Computed values

| crystal | symmetry | system | theory | remark | me* [m₀] | expt. |
|---|---|---|---|---|---|---|
| Ga2LuLaO6 | P4/mmm, tetragonal | - | RPBE | - | 0.68 | - |
| Sc5Al2N7 | R-3m | - | PBE | - | 0.30 | - |
| Al2Ga3InN6 | R3, rhombohedral | +3% biaxial strain in the (0001) plane | LDA | - | 0.18 | - |
| AlInPAs | Pm, monoclinic | +3% uniaxial strain along [010] | PBEsol | - | 0.09 | - |
| YLaNa2O4 | C2/m, monoclinic | -3% uniaxial strain along [100] | PBE | - | 0.46 | - |
| ferruccite (NaBF4) | - | - | PBE+D3(BJ) | - | 0.63 | - |
| AgPO3 | R3m, rhombohedral | - | PBEsol | - | 0.42 | - |
| Ba2ZrSnO6 | Fm-3m | +3.6% shear strain between [001] and [110] | PBEsol | doubtful | 0.46 | - |
| Cd5MgSe3Te3 | P3m1, trigonal | +0.5% uniaxial strain along [0001] | PBEsol | doubtful: the gap is so narrow that the bands may be inverted | 0.06 | - |
| Ca4PSbO | I4mm, tetragonal | -0.8% biaxial strain in the (001) plane | PBE+D3(BJ) | - | 0.22 | - |
| GeSi9 | R3m, rhombohedral | - | WC | - | 0.26 | - |
| perovskite ZnKF3 | - | - | PBEsol | - | 0.44 | - |
| Zn6SnO8 | Fm-3m | - | r²SCAN | - | 0.23 | - |
| LaBiSc2O6 | P-3m1 | - | r²SCAN | - | 0.53 | - |
| HfGeO4 | Cmmm | - | PW91 | - | 0.32 | - |
| Ca4AsBiO | I4mm, tetragonal | - | LDA | - | 0.21 | - |
| rock-salt KI | - | - | optB88-vdW | - | 0.32 | electron mass 0.536 m_e (polaron mass, cyclotron resonance) |
| Zn5S3Se2 | R3m, rhombohedral | - | PBE | - | 0.15 | - |
| Y3LuSi6N8O6 | Cm | - | PBEsol | - | 0.59 | - |
| Ti2ZrHfO8 | P2, monoclinic | +1.5% uniaxial strain along [010] | PBEsol | - | 1.95 | - |
| Al2ScLaO6 | R32, rhombohedral | - | PBE | - | 2.12 | - |
| ScIn2GaO6 | R3 | +1.5% biaxial strain in the (0001) plane | PBE | - | 0.26 | - |
| Li4NBr | P-43m, cubic | - | PBEsol | - | 0.28 | - |
| SnHfS4 | P3m1, trigonal | +0.75% shear strain between [1-100] and [11-20] | LDA | doubtful | 0.48 | - |
| SnHfSr2O6 | I4/m, tetragonal | -3% uniaxial strain along [110], other dimensions held | r²SCAN | doubtful | 0.41 | - |
| SnGe2SiO8 | Cmmm, orthorhombic | - | PBEsol | - | 0.25 | - |
| Na2SnWO6 | R-3 | - | PBEsol | - | 0.59 | - |
| GeSi3O8 | Immm, orthorhombic | +3% shear strain between [010] and [001] | PBE | - | 0.39 | - |
| NaLuSSe | I41md, tetragonal | +0.5% uniaxial strain along [110] | PBE+D3 | - | 0.36 | - |
| Pb3HfTi2O9 | P4/mmm | - | PBE | - | 0.75 | - |
| SrBa3Te4 | Pm-3m, cubic | +1% uniaxial strain along [110] | PBEsol | - | 0.35 | - |
| Pb2BiTaO6 | R-3 | - | LDA | - | 0.81 | - |